DFT results

Within ωB97M-V//r²SCAN+rVV10, the reaction Hf* + 4 F* + 4 NH3(g) → Hf vacancy + Hf(NH2)4(g) + 4 HF(g) at a top Hf atom (originally bonded to 6 F) on HfF$_4$ surface with (100) orientation (simulation cell with a 1.52 nm² cross-section parallel to the surface) (remark: r2SCAN+rVV10 missed its lab check on which materials etch) is found to have an overall reaction energy per atom removed of 8.52 eV.
The reaction Zr* + 4 F* + CH4(g) → Zr vacancy + ZrF3(CH3)(g) + HF(g) at a top Zr atom (originally bonded to 6 F; already out on the surface, 6.4 Å from its lattice site) on fluorine-terminated m-ZrO$_2$(-111) with a F surface density of 18.0 nm⁻² (rebuilt surface, 1.33 nm² simulation cell) was studied in r²SCAN+rVV10 (remark: this method missed its lab check on which materials etch; the surface has many rebuilt forms, and lower ones may exist; the surface is metastable, as it has a lower form), where its overall reaction energy per atom removed equals 4.92 eV.
The reaction Al* + 3 F* + 2 Htfac(g) → Al vacancy + AlF(tfac)2(g) + 2 HF(g) (tfac = trifluoroacetylacetonate) at a top Al atom (originally bonded to 6 F) on six-coordinate site of α-AlF$_3$(01-12) (simulation cell with a 1.92 nm² cross-section parallel to the surface) was studied in rev-vdW-DF2//r²SCAN+rVV10 (remark: r2SCAN+rVV10 missed its lab check on which materials etch), where its overall reaction energy per atom removed equals 4.00 eV.
Within RPBE//r²SCAN+rVV10, the reaction Ga* + 3 F* + 3 HNMe2(g) → Ga(NMe2)3(g) + 3 HF(g) at the added Ga atom (originally bonded to 6 F) on GaF$_3$(01-12) with one added GaF$_3$ unit (simulation cell with a 2.01 nm² cross-section parallel to the surface) (remark: r2SCAN+rVV10 missed its lab check on which materials etch) is found to have an overall reaction energy per atom removed of 2.84 eV.